Rb₃AuI₂ (I4/mmm, tetragonal) / PET-OMat-S (machine-learned potential) / shear modulus (Hill average): 4.61 GPa / Young's modulus (Hill average): 11.69 GPa / elastic constant C11: 14.41 GPa / elastic constant C12: 8.62 GPa / elastic constant C13: 2.31 GPa / elastic constant C33: 19.84 GPa
Pt₃Cu₂ (R3̄m, rhombohedral) / PET-OMat-S (machine-learned potential) / shear modulus (Hill average): 72.90 GPa / Young's modulus (Hill average): 195.1 GPa / elastic constant C11: 348.1 GPa / elastic constant C12: 142.4 GPa / elastic constant C13: 133.6 GPa / elastic constant C33: 298.1 GPa
Lu₄S₄TeSe (C2/m, monoclinic) / PET-MAD-S 1.6 (machine-learned potential) / shear modulus (Hill average): 30.65 GPa / Young's modulus (Hill average): 77.18 GPa / Poisson's ratio (Hill average): 0.259 / longitudinal speed of sound in a polycrystal: 3.833 km/s / transverse speed of sound in a polycrystal: 2.185 km/s / elastic Debye temperature: 241.7 K
Lu2TiNbGe2 (P-4m2) / PET-OMat-S (machine-learned potential) / shear modulus (Hill average): 49.03 GPa / Young's modulus (Hill average): 125.4 GPa / elastic constant C11: 133.6 GPa / elastic constant C12: 91.59 GPa / elastic constant C13: 55.81 GPa / elastic constant C33: 178.7 GPa
InAl₂P₂Sb (P3m1, trigonal) / PET-MAD-S 1.6 (machine-learned potential) / shear modulus (Hill average): 30.47 GPa / Young's modulus (Hill average): 78.87 GPa / elastic constant C11: 103.0 GPa / elastic constant C12: 42.62 GPa / elastic constant C13: 37.86 GPa / elastic constant C33: 134.7 GPa
In₃BN₄ (P4̄3m, cubic) / SevenNet-0 (machine-learned potential) / shear modulus (Hill average): 60.26 GPa / Young's modulus (Hill average): 159.3 GPa / elastic constant C11: 205.2 GPa / elastic constant C12: 121.1 GPa / elastic constant C44: 76.71 GPa / Poisson's ratio (Hill average): 0.322
Na₃TaSe₂S₂ (Fmm2, orthorhombic) / DFT-PBEsol / shear modulus (Hill average): 4.67 GPa / Young's modulus (Hill average): 13.07 GPa / highest zone-centre vibration of the computed cell: 415.8 cm⁻¹ / energy of mixing from Na3TaS4 and Na3TaSe4 in the I-42m structure: 0.431 meV/atom / Poisson's ratio (Hill average): 0.399 / longitudinal speed of sound in a polycrystal: 2.900 km/s
PdPt3As8 (R-3) / DFT-PBEsol / shear modulus (Hill average): 83.97 GPa / Young's modulus (Hill average): 212.1 GPa / highest zone-centre vibration of the computed cell: 280.2 cm⁻¹ / energy of mixing from PtAs2 and PdAs2 in the Pa-3 structure: 0.661 meV/atom / Poisson's ratio (Hill average): 0.263 / longitudinal speed of sound in a polycrystal: 5.108 km/s
MgPbCdO2ICl (Cm) / DFT-PBEsol / shear modulus (Hill average): 14.58 GPa / Young's modulus (Hill average): 38.55 GPa / Poisson's ratio (Hill average): 0.322 / longitudinal speed of sound in a polycrystal: 3.031 km/s / transverse speed of sound in a polycrystal: 1.553 km/s
Li₂GeSSe₂ (Imm2, orthorhombic) / PET-MAD-S 1.6 (machine-learned potential) (remark: doubtful: the cell is unstable against strain in DFT) / shear modulus (Hill average): 11.74 GPa / Young's modulus (Hill average): 31.59 GPa / Poisson's ratio (Hill average): 0.346 / longitudinal speed of sound in a polycrystal: 3.811 km/s / transverse speed of sound in a polycrystal: 1.851 km/s / elastic Debye temperature: 219.8 K
Fe3Se (Cmcm) / SevenNet-0 (machine-learned potential) (remark: doubtful: it relaxed to a cell whose proportions differ from the given one's by over 8%) / shear modulus (Hill average): 27.84 GPa / Young's modulus (Hill average): 76.79 GPa / Poisson's ratio (Hill average): 0.379 / longitudinal speed of sound in a polycrystal: 4.426 km/s / transverse speed of sound in a polycrystal: 1.952 km/s / elastic Debye temperature: 272.2 K
Sc₃InY₂N₆ (P3m1, trigonal) / PET-OMAD-S (machine-learned potential) / shear modulus (Hill average): 120.7 GPa / Young's modulus (Hill average): 296.9 GPa / elastic constant C11: 359.8 GPa / elastic constant C12: 103.9 GPa / elastic constant C13: 91.56 GPa / elastic constant C33: 357.4 GPa
Ta₄AuC₂P (P6̄m2, hexagonal) / PET-OMat-S (machine-learned potential) / shear modulus (Hill average): 102.3 GPa / Young's modulus (Hill average): 264.4 GPa / elastic constant C11: 338.0 GPa / elastic constant C12: 126.0 GPa / elastic constant C13: 163.1 GPa / elastic constant C33: 333.3 GPa
Ga5NAs4 (I-4) / GFN1-xTB (tight binding) / shear modulus (Hill average): 32.81 GPa / Young's modulus (Hill average): 83.67 GPa / elastic constant C11: 100.4 GPa / elastic constant C12: 39.39 GPa / elastic constant C13: 46.61 GPa / elastic constant C33: 92.39 GPa
K₂Al₂Po₃Te (Fmm2, orthorhombic) / PET-MAD-S 1.6 (machine-learned potential) / shear modulus (Hill average): 13.48 GPa / Young's modulus (Hill average): 33.09 GPa / highest zone-centre vibration of the computed cell: 327.2 cm⁻¹ / Poisson's ratio (Hill average): 0.227 / longitudinal speed of sound in a polycrystal: 2.674 km/s / transverse speed of sound in a polycrystal: 1.589 km/s
Rb₂NaMgF₆ (Fm3̄m, cubic) / vdW-DF-cx / shear modulus (Hill average): 21.75 GPa / Young's modulus (Hill average): 54.83 GPa / elastic constant C11: 77.90 GPa / elastic constant C12: 18.24 GPa / elastic constant C44: 17.58 GPa / Poisson's ratio (Hill average): 0.260
BaMg₂P₂O₈ (P3̄, trigonal) / DFT-PBEsol / shear modulus (Hill average): 23.95 GPa / Young's modulus (Hill average): 64.72 GPa / elastic constant C11: 110.7 GPa / elastic constant C12: 57.63 GPa / elastic constant C13: 53.58 GPa
CSi₁₁ (Pmm2, orthorhombic) / DFT-PBEsol / shear modulus (Hill average): 65.33 GPa / Young's modulus (Hill average): 161.3 GPa / Poisson's ratio (Hill average): 0.234 / Vickers hardness (empirical estimate): 9.865 GPa / longitudinal speed of sound in a polycrystal: 8.764 km/s / transverse speed of sound in a polycrystal: 5.164 km/s
Fe3As2 (P-3m1) / SevenNet-0 (machine-learned potential) / shear modulus (Hill average): 15.58 GPa / Young's modulus (Hill average): 44.62 GPa / elastic constant C11: 153.8 GPa / elastic constant C12: 119.6 GPa / elastic constant C13: 81.40 GPa / elastic constant C33: 130.6 GPa
TaPt₆Al (P4/mmm, tetragonal) / PET-OMat-S (machine-learned potential) / shear modulus (Hill average): 91.57 GPa / Young's modulus (Hill average): 243.1 GPa / elastic constant C11: 330.5 GPa / elastic constant C12: 187.2 GPa / elastic constant C13: 190.6 GPa / elastic constant C33: 317.8 GPa
Sr₂SnSe₃ (P3̄m1, trigonal) / PET-OMat-S (machine-learned potential) / shear modulus (Hill average): 26.05 GPa / Young's modulus (Hill average): 64.93 GPa / elastic constant C11: 73.74 GPa / elastic constant C12: 21.94 GPa / elastic constant C13: 30.83 GPa / elastic constant C33: 69.55 GPa
Rb₂AuCuTe₂ (C2/m, monoclinic) / PET-OMAD-S (machine-learned potential) / shear modulus (Hill average): 5.88 GPa / Young's modulus (Hill average): 15.46 GPa / Poisson's ratio (Hill average): 0.315 / longitudinal speed of sound in a polycrystal: 2.086 km/s / transverse speed of sound in a polycrystal: 1.084 km/s / elastic Debye temperature: 107.5 K
Sc4Pt3 (R-3m) / SevenNet-l3i5 (machine-learned potential) / shear modulus (Hill average): 20.13 GPa / Young's modulus (Hill average): 55.87 GPa / elastic constant C11: 131.8 GPa / elastic constant C12: 89.12 GPa / elastic constant C13: 62.74 GPa / elastic constant C33: 87.49 GPa
EuInAlGe₂ (P3m1, trigonal) / PET-OMat-S (machine-learned potential) / shear modulus (Hill average): 25.20 GPa / Young's modulus (Hill average): 64.94 GPa / elastic constant C11: 89.11 GPa / elastic constant C12: 29.47 GPa / elastic constant C13: 35.75 GPa / elastic constant C33: 80.65 GPa